Calculated properties

compound, system, functional, remark, result
gas-phase reaction Ru(CH2CHCH2)2(cod) → Ru(cyclo[CH2CH2CHCHCH2CHCHCH])(CH2CHCH2) + CH3CHCH2, "cod: 1,5-cyclooctadiene", ωB97M(2)//PBE0-D3(BJ), the same calculation in ωB97M-V missed its lab check on main-group barriers, ΔH‡ at 298 K for one step 263.8 kJ/mol
gas-phase oxidative addition Ir(MeCp) + CH3OH → IrH(CH3O)(MeCp), -, r²SCAN-D4//ωB97X-D3(BJ), the same calculation in ωB97M-V missed its lab check on activation energies; strong spin-orbit coupling is left out, "enthalpy of activation at 298 K (singlet pathway, from separated reactants) -85.1 kJ/mol"
the gas-phase ligand exchange WH2Cp2 + Al(CH3)3 → WH(CH3)Cp2 + AlH(CH3)2, -, PBE0-D3(BJ)//ωB97X-D3(BJ), not checked against measurements, "enthalpy of activation at 298 K (singlet pathway, from separated reactants) 143.8 kJ/mol"
the gas-phase reaction PH2(iPr) → PH3 + propene, -, ωB97M-V//PBE0-D3(BJ), not checked against measurements, "enthalpy of activation, ΔH‡, at T = 298 K for one step 293.2 kJ/mol; single-step barrier height in Gibbs free energy at 298 K and 1 bar 292 kJ/mol; single-step barrier height in Gibbs free energy at 500 K and 1 bar 292 kJ/mol; single-step barrier height in Gibbs free energy at 700 K and 1 bar 291 kJ/mol"
gas-phase reaction SnCl3(OEt) → SnCl3(OH) + C2H4, -, ωB97M(2)//PBE0-D3(BJ), not checked against measurements, "enthalpy of activation, ΔH‡, at T = 298 K for one step 242.3 kJ/mol"
the gas-phase reaction GaH2(NEtMe) → GaH3 + MeN=CHMe, -, CCSD(T)//PBE0-D3(BJ), not checked against measurements, "enthalpy of activation, ΔH‡, at T = 298 K for one step 146.4 kJ/mol"
gas-phase reaction Ir(C5Me5)(CO)2 + NH3 → Ir(NH2)(CO)2 + C5Me5H, -, ωB97M-V//PBE0-D3(BJ), not checked against measurements; the saddle lies below the separated products; the barrier from the reactants' complex may be much higher, "enthalpy of activation at 298 K (one step, relative to separated reactants) 148.1 kJ/mol; ΔG^‡ at 298 K, 1 bar for one step, referenced to isolated reactants 196 kJ/mol; ΔG^‡ at 500 K, 1 bar for one step, referenced to isolated reactants 230 kJ/mol; ΔG^‡ at 700 K, 1 bar for one step, referenced to isolated reactants 263 kJ/mol"
the gas-phase reaction Zr(vinyl)(OMe)3 → ZrH(OMe)3 + C2H2, -, CCSD(T)//PBE0-D3(BJ), not checked against measurements, "enthalpy of activation, ΔH‡, at T = 298 K for one step 192.0 kJ/mol"
gas-phase silylation reaction SiF4 + SiH4 → SiH3SiF3 + HF, -, CCSD(T)//ωB97X-D3(BJ), not checked against measurements, "enthalpy of activation at 298 K (singlet pathway, from separated reactants) 309.1 kJ/mol"
gas-phase abstraction Ti(N(CH3)2)3Cp + H → Ti(CH3NCH2)(N(CH3)2)2Cp + H2, -, ωB97M-V//ωB97X-D3(BJ), this method missed its lab check on activation energies, enthalpy of the doublet transition state relative to the separated reactants at 298 K 6.7 kJ/mol
gas-phase reaction SbH2(OH) → SbH + H2O, -, ωB97M(2)//PBE0-D3(BJ), not checked against measurements; the products need a change of spin, "enthalpy of activation, ΔH‡, at T = 298 K for one step 204.7 kJ/mol"
gas-phase reaction La(iPrCp)3 + HF → La(iPrCp)2F + iPrCpH, -, ωB97M(2)//PBE0-D3(BJ), not checked against measurements; the saddle lies below the separated products; the reactants first form a complex; the barrier from the reactants' complex may be much higher, "enthalpy of activation at 298 K (one step, relative to separated reactants) -14.4 kJ/mol"
gas-phase reaction Ru(EtCp)(dmpd) + Si(OH)(NH2)3 → Ru(OSi(NH2)3)(dmpd) + EtCpH, "second reactant: a molecular model of a silanol on nitride; surface modeled: silicon nitride; EtCpH: 1-ethylcyclopentadiene, dmpd: 2,4-dimethylpentadienyl", PBE0-D3(BJ)//ωB97X-D3(BJ), "not checked against measurements; the saddle lies below the separated products; another of the model's groups binds in the highest saddle, which may lie too low; part of the path wasn't followed, so the barrier may be higher", "enthalpy of activation at 298 K (singlet pathway, from separated reactants) 116.5 kJ/mol"
gas-phase reaction Zn(C2H5)Cl → ZnHCl + C2H4, -, ωB97M-V//PBE0-D3(BJ), this method missed its lab check on main-group barriers, ΔH‡ at 298 K for one step 217.0 kJ/mol
gas-phase reaction Ni(EtCp)2 → Ni(EtCp)(CH3) + cyclo[C(CH2)CHCHCHCH], -, ωB97M(2)//PBE0-D3(BJ), "the same calculation in ωB97M-V missed its lab check on main-group barriers; the saddle lies below the separated products; a bond opens before this saddle, over an unknown barrier", ΔH‡ at 298 K for one step 283.2 kJ/mol
protonolysis reaction TiCl4(g) + HI(g) → TiCl3I(g) + HCl(g), -, PBE0-D3(BJ)//ωB97X-D3(BJ), the same calculation in ωB97M-V missed its lab check on activation energies, "enthalpy of activation at 298 K (singlet pathway, from separated reactants) 49.2 kJ/mol"
addition channel of the gas-phase WO2Cl2 + HCl reaction leading to WO(OH)Cl3, -, ωB97M-V//ωB97X-D3(BJ), "not checked against measurements; part of the path wasn't followed, so the barrier may be higher", "enthalpy of activation at 298 K (singlet pathway, from separated reactants) 37.5 kJ/mol"
protonolysis reaction TaBr5(g) + HI(g) → TaBr4I(g) + HBr(g), -, PW6B95-D3(BJ)//ωB97X-D3(BJ), the same calculation in ωB97M-V missed its lab check on activation energies, "enthalpy of activation at 298 K (singlet pathway, from separated reactants) 12.4 kJ/mol"
gas-phase reaction Ir(iPr-amd)(chd) + NH3 → Ir(NH2)(chd) + HiPr-amd, "chd: 1,3-cyclohexadiene, iPr-amd: N,N'-diisopropylacetamidinato", ωB97M(2)//ωB97M-V, not checked against measurements; the saddle lies below the separated products; the barrier from the reactants' complex may be much higher, "enthalpy of activation at 298 K (one step, relative to separated reactants) 28.8 kJ/mol"
gas-phase reaction Ta(NEt)(OtBu)3 → Ta(NEt)(OH)(OtBu)2 + Me2C=CH2, -, r²SCAN-D4//PBE0-D3(BJ), not checked against measurements, "enthalpy of activation, ΔH‡, at T = 298 K for one step 212.7 kJ/mol"
gas-phase reaction TaCl4(NiPr2) → TaCl4(NHiPr) + propene, -, ωB97M-V//PBE0-D3(BJ), not checked against measurements, "enthalpy of activation, ΔH‡, at T = 298 K for one step 191.7 kJ/mol; single-step barrier height in Gibbs free energy at 298 K and 1 bar 186 kJ/mol; single-step barrier height in Gibbs free energy at 500 K and 1 bar 183 kJ/mol; single-step barrier height in Gibbs free energy at 700 K and 1 bar 180 kJ/mol"
gas-phase silylation MoH2Cp2 + Si2H6 → MoH(SiH3)Cp2 + SiH4, -, r²SCAN-D4//ωB97X-D3(BJ), not checked against measurements; a lower saddle may exist, "enthalpy of activation at 298 K (singlet pathway, from separated reactants) 160.0 kJ/mol"
the gas-phase reaction SbH2Ph → SbH + C6H6, -, ωB97M-V//PBE0-D3(BJ), not checked against measurements; the products need a change of spin, "enthalpy of activation, ΔH‡, at T = 298 K for one step 153.1 kJ/mol; single-step barrier height in Gibbs free energy at 298 K and 1 bar 157 kJ/mol; single-step barrier height in Gibbs free energy at 500 K and 1 bar 159 kJ/mol; single-step barrier height in Gibbs free energy at 700 K and 1 bar 162 kJ/mol"
the gas-phase protolysis MoOCl3 + HI → MoOCl2I + HCl, -, r²SCAN-D4//ωB97X-D3(BJ), the same calculation in ωB97M-V missed its lab check on activation energies; the saddle lies below the separated products, enthalpy of the doublet transition state relative to the separated reactants at 298 K -16.5 kJ/mol
the gas-phase reaction HfI4 + Si(NH2)4 → Hf(NH2)I3 + SiI(NH2)3, second reactant: a molecular model of an amino group; surface modeled: silicon nitride, PBE0-D3(BJ)//ωB97X-D3(BJ), "not checked against measurements; the saddle lies below the separated products; another of the model's groups binds in the highest saddle, which may lie too low", "enthalpy of activation at 298 K (singlet pathway, from separated reactants) -58.0 kJ/mol"
gas-phase silylation Ru(CH3)Cp(CO)2 + SiH4 → Ru(SiH3)(CH3)(CO)2 + CpH, -, ωB97M-V//ωB97X-D3(BJ), "not checked against measurements; the saddle lies below the separated products; part of the path wasn't followed, so the barrier may be higher", "enthalpy of activation at 298 K (singlet pathway, from separated reactants) 160.6 kJ/mol"
gas-phase reaction AlH2(SiH3) → AlH + SiH4, -, ωB97M-V//PBE0-D3(BJ), not checked against measurements, "enthalpy of activation, ΔH‡, at T = 298 K for one step 175.3 kJ/mol; single-step barrier height in Gibbs free energy at 298 K and 1 bar 181 kJ/mol; single-step barrier height in Gibbs free energy at 500 K and 1 bar 185 kJ/mol; single-step barrier height in Gibbs free energy at 700 K and 1 bar 190 kJ/mol"
gas-phase abstraction Ru(CH2CHCHCH2)(PhEt) + CH3 → Ru(cyclo[C(CHCH3)CHCHCHCHCH])(CH2CHCHCH2) + CH4, PhEt: ethylbenzene, PBE0-D3(BJ)//ωB97X-D3(BJ), the same calculation in ωB97M-V missed its lab check on activation energies, enthalpy of the doublet transition state relative to the separated reactants at 298 K 23.8 kJ/mol
gas-phase reaction NH3 + SiH(OSiH3)3 → H2 + Si(NH2)(OSiH3)3, second reactant: a molecular model of a hydride; surface modeled: silica, r²SCAN-D4//ωB97X-D3(BJ), not checked against measurements, "enthalpy of activation at 298 K (singlet pathway, from separated reactants) 125.2 kJ/mol"
gas-phase reaction GeH3(SH) → GeH2 + H2S, -, ωB97M(2)//PBE0-D3(BJ), not checked against measurements, "enthalpy of activation, ΔH‡, at T = 298 K for one step 214.9 kJ/mol"
gas-phase reaction MoH2Cp2 + B(OH)(OSiH3)2 → MoH(OB(OSiH3)2)Cp2 + H2, second reactant: a molecular model of boron's hydroxyl; surface modeled: silica, ωB97M-V//ωB97X-D3(BJ), not checked against measurements, "enthalpy of activation at 298 K (singlet pathway, from separated reactants) 167.9 kJ/mol"
the gas-phase reaction Ru(C6H6) + C6H5OH → RuH(OC6H5)(C6H6), "second reactant: a molecular model of a phenolic hydroxyl; surface modeled: an oxidised carbon mask, or a resist", PBE0-D3(BJ)//ωB97X-D3(BJ) (ωB97X-V for some structures), "not checked against measurements; another of the model's groups binds in the highest saddle, which may lie too low", "Δ‡H at 298 K (triplet PES, referenced to separated reactants) 4.3 kJ/mol"